First-principles data

- O-site N dopant in a-InGaZnO<sub>4</sub> (270 K/ps quench), on the O site with neighbors Ga (1.87 Å), Ga (1.92 Å), In (2.18 Å) and Zn (2.22 Å) in the pristine host: DD-PBE0 (remark: a learned potential made the glass; not checked against measurements, and a related check on crystals missed; a single hole may be bound too weakly; one site in one model; may include the glass's own relaxation) E<sub>CBM</sub> - E(0/1+) 1.26 eV, E<sub>CBM</sub> - E(1-/0) 1.38 eV, E(0/1+) - E<sub>VBM</sub> 2.02 eV, E(1-/0) - E<sub>VBM</sub> 1.90 eV
- Pt on N's site in free-standing monolayer h-BN: HSE06 (remark: the conduction band edge is a weakly bound state; such values missed their lab check) E<sub>CBM</sub> - E(0/1+) 3.60 eV, E<sub>CBM</sub> - E(1-/0) 0.64 eV
- interstitial O<sub>2</sub> molecule in amorphous In-Ga-Zn oxide (In:Ga:Zn = 1:3:2), site by a void, relaxed structure for q = 0: triplet O<sub>2</sub>, zero metal coordination on each O: DD-PBE0 (remark: a learned potential made the glass; not checked against measurements, and a related check on crystals missed; one site in one model) E<sub>CBM</sub> - E(2-/0) 1.20 eV, E<sub>CBM</sub> - E(1-/0) 1.17 eV, E<sub>CBM</sub> - E(2-/1-) 1.22 eV
- single F-for-O substitution in an amorphous oxide with cation composition In:Ga:Zn = 1:4:1, O site, original bond lengths 1.82 Å (Ga), 1.96 Å (Zn), 2.08 Å (In): HISS (remark: a learned potential made the glass; not checked against measurements; one site in one model) E<sub>CBM</sub> - E(1-/1+) -0.14 eV
- single F-for-O substitution in an amorphous oxide with cation composition In:Ga:Zn = 5:1:3, oxygen position formerly bound to one zinc (2.06 Å) and three indium atoms (2.09, 2.12, 2.46 Å): HISS (remark: a learned potential made the glass; not checked against measurements; one site in one model) E<sub>CBM</sub> - E(1-/1+) -0.75 eV
- O_i defect in amorphous In-Ga-Zn oxide, cation ratio In:Ga:Zn = 3:1:2, at a site where it rests at charge 0 as a peroxide ion, with O bonded to Ga at 1.95 Å, Zn at 2.38 Å, and O bonded to Zn at 1.98 Å, In at 2.40 Å, In at 2.50 Å: HSE06 (remark: a learned potential made the glass; not checked against measurements, and a related check on crystals missed; a single hole may be bound too weakly; one site in one model; includes a lasting rearrangement of the glass) E<sub>CBM</sub> - E(1-/0) 0.21 eV, E<sub>CBM</sub> - E(2-/1-) 1.07 eV, E(1-/0) - E<sub>VBM</sub> 2.10 eV, E(2-/1-) - E<sub>VBM</sub> 1.24 eV
- O_i defect in amorphous In-Ga-Zn oxide, cation ratio In:Ga:Zn = 1:1:2, avg. over sites: DD-PBE0 (remark: a learned potential made the glass; not checked against measurements, and a related check on crystals missed) E<sub>CBM</sub> - E(2-/0) 1.46 eV, E(2-/0) - E<sub>VBM</sub> 2.02 eV
- interstitial hydrogen in amorphous indium gallium oxide (In:Ga = 3:1), S2 (180-atom structural model): r2SCAN (remark: a learned potential made the glass; not checked against measurements; the RPA puts such levels lower in energy) charge transition level ε(+1/-1) below the CBM using the lowest-energy site of each charge state (-1 state restricted to the hydride) -1.36 eV
- interstitial oxygen in amorphous gallium zinc oxide (Ga:Zn = 1:5), at the position where it settles into a peroxide moiety at charge 0, one O bridging Zn atoms at 2.03 and 2.04 Å, the other bridging Zn atoms at 1.90 and 2.16 Å: DD-PBE0 (remark: a learned potential made the glass; not checked against measurements, and a related check on crystals missed; one site in one model) E<sub>CBM</sub> - E(2-/0) 1.82 eV, E(2-/0) - E<sub>VBM</sub> 1.78 eV
- O_i defect in amorphous In-Ga-Zn oxide, cation ratio In:Ga:Zn = 5:1:6, at a site where it rests at charge 0 as a peroxide ion, with O bonded to In at 2.17 Å, Zn at 2.21 Å, In at 2.55 Å, and O bonded to In at 2.13 Å, In at 2.38 Å, In at 2.41 Å: r2SCAN (remark: a learned potential made the glass; not checked against measurements, and a related check on crystals missed; a single hole may be bound too weakly; one site in one model) E<sub>CBM</sub> - E(1-/0) 0.41 eV, E(1-/0) - E<sub>VBM</sub> 0.56 eV
- N on O's site in amorphous In-Ga-Zn oxide (In:Ga:Zn = 2:3:1), at an O site originally bonded to Ga at 1.84 Å, Ga at 1.85 Å, In at 2.16 Å: DD-PBE0 (remark: a learned potential made the glass; not checked against measurements, and a related check on crystals missed; a single hole may be bound too weakly; one site in one model) E<sub>CBM</sub> - E(0/1+) 2.32 eV, E<sub>CBM</sub> - E(1-/0) 1.32 eV, E(0/1+) - E<sub>VBM</sub> 1.43 eV, E(1-/0) - E<sub>VBM</sub> 2.43 eV
- interstitial H in amorphous In-Ga-Zn oxide (In:Ga:Zn = 1:1:4), 156-atom sample no. 6: r2SCAN (remark: a learned potential made the glass; not checked against measurements; the RPA puts such levels lower in energy; the trap may ionise in a larger cell) E<sub>c</sub> − E(+1/-1), lowest-energy site for each charge state -0.87 eV
- an O vacancy in amorphous Ga2O3, 180-atom sample no. 2: r2SCAN (remark: a learned potential made the glass; not checked against measurements; the RPA puts such levels lower in energy) E<sub>c</sub> − E(+2/0), lowest-energy site for each charge state 0.00 eV
- interstitial oxygen in amorphous indium gallium oxide (In:Ga = 1:2), site with a peroxide configuration at q = 0, O–Ga and O–In bonds of 1.95 and 2.36 Å on one O and 1.91 and 2.17 Å on the other, respectively: HSE06 (relaxed in HSE06) (remark: a learned potential made the glass; not checked against measurements, and a related check on crystals missed; one site in one model; includes a lasting rearrangement of the glass) E<sub>CBM</sub> - E(1-/0) 1.23 eV, E<sub>CBM</sub> - E(2-/1-) 1.52 eV, E(2-/0) - E<sub>VBM</sub> 1.47 eV, E(1-/0) - E<sub>VBM</sub> 1.61 eV, E(2-/1-) - E<sub>VBM</sub> 1.33 eV
- molecular O<sub>2</sub> at an interstitial site in a-In<sub>2</sub>O<sub>3</sub>, at the edge of a void, settling at charge 0 as a triplet O<sub>2</sub> molecule attached by a 2.50 Å O–In bond, the remaining O having zero metal coordination: HISS (remark: a learned potential made the glass; not checked against measurements, and a related check on crystals missed; one site in one model; includes a lasting rearrangement of the glass) E<sub>CBM</sub> - E(2-/0) 1.04 eV, E<sub>CBM</sub> - E(2-/1-) 0.62 eV
- interstitial H in amorphous In-Ga-Zn oxide (In:Ga:Zn = 3:1:1), 168-atom sample no. 8: HISS (remark: a learned potential made the glass; not checked against measurements) charge transition level ε(+1/-1) below the CBM using the lowest-energy site of each charge state (-1 state restricted to the hydride) -0.89 eV
- N on O's site in amorphous In-Ga-Zn oxide (In:Ga:Zn = 2:2:1), at an O site originally bonded to Ga at 1.79 Å, In at 2.10 Å, In at 2.12 Å: HISS (remark: a learned potential made the glass; not checked against measurements, and a related check on crystals missed; one site in one model) E<sub>CBM</sub> - E(1-/1+) 1.59 eV, E(1-/1+) - E<sub>VBM</sub> 2.06 eV
- F on O's site in amorphous In-Ga oxide (In:Ga = 1:1), at an O site originally bonded to In at 2.05 Å, In at 2.06 Å, In at 2.09 Å: DD-PBE0 (remark: a learned potential made the glass; not checked against measurements; one site in one model; the ion has left its site, so it's more like an interstitial near a neutral vacancy) E<sub>CBM</sub> - E(1-/1+) -0.19 eV
- single N-for-O substitution in an amorphous oxide with cation composition In:Ga:Zn = 2:1:1, oxygen position formerly bound to one zinc (1.98 Å) and three indium atoms (2.07, 2.15, 2.28 Å): DD-PBE0 (remark: a learned potential made the glass; not checked against measurements, and a related check on crystals missed; one site in one model) E<sub>CBM</sub> - E(1-/1+) 0.96 eV, E(1-/1+) - E<sub>VBM</sub> 2.14 eV
- Cl on O's site in amorphous In-Zn oxide (In:Zn = 5:1), at an O site originally bonded to Zn at 2.04 Å, In at 2.27 Å, In at 2.32 Å, In at 2.43 Å, In at 2.53 Å: r2SCAN (remark: a learned potential made the glass; not checked against measurements; one site in one model; in a larger cell the conduction band may take its electrons) E<sub>CBM</sub> - E(1-/1+) -1.32 eV
- substitutional F on the O site in amorphous In-Ga-O (In:Ga = 1:5), O site, originally CN = 3 with r(O–Ga) = 1.85, 1.85, 1.89 Å: HSE06 (relaxed in HSE06) (remark: a learned potential made the glass; not checked against measurements; one site in one model; the ion has left its site, so it's more like an interstitial near a neutral vacancy) E<sub>CBM</sub> - E(1-/1+) -0.30 eV
- interstitial H in amorphous In-Ga-Zn oxide (In:Ga:Zn = 3:2:1), 174-atom sample no. 8: r2SCAN (remark: a learned potential made the glass; not checked against measurements; the RPA puts such levels lower in energy) charge transition level ε(+1/-1) below the CBM using the lowest-energy site of each charge state (-1 state restricted to the hydride) -0.87 eV
- single N-for-O substitution in an amorphous oxide with cation composition In:Ga:Zn = 4:1:1, O site, originally CN = 3 with r(O–In) = 2.11, 2.11, 2.11 Å: HSE06 (remark: a learned potential made the glass; not checked against measurements, and a related check on crystals missed; the RPA puts such levels lower in energy; one site in one model; may include the glass's own relaxation) E<sub>CBM</sub> - E(1-/1+) 0.89 eV
- interstitial oxygen in amorphous gallium zinc oxide (Ga:Zn = 5:1), at the position where it settles into a peroxide moiety at charge 0, one O bridging Ga atoms at 2.06 and 2.07 Å, the other bridging Ga atoms at 1.93 and 2.06 Å: DD-PBE0 (remark: a learned potential made the glass; not checked against measurements, and a related check on crystals missed; one site in one model) E<sub>CBM</sub> - E(2-/0) 2.21 eV, E(2-/0) - E<sub>VBM</sub> 2.45 eV
- N on O's site in amorphous In-Zn oxide (In:Zn = 1:2), at an O site originally bonded to Zn at 1.86 Å, Zn at 1.90 Å, Zn at 1.90 Å: HSE06 (relaxed in HSE06) (remark: a learned potential made the glass; not checked against measurements, and a related check on crystals missed; the RPA puts such levels lower in energy; one site in one model) E<sub>CBM</sub> - E(1-/1+) 0.43 eV
- interstitial hydrogen in amorphous indium gallium oxide (In:Ga = 2:1), S3 (180-atom structural model): DD-PBE0 (remark: a learned potential made the glass; not checked against measurements) charge transition level ε(+1/-1) below the CBM using the lowest-energy site of each charge state (-1 state restricted to the hydride) -0.89 eV, E<sub>c</sub> − E(+1/-1), lowest-energy site for each charge state -0.52 eV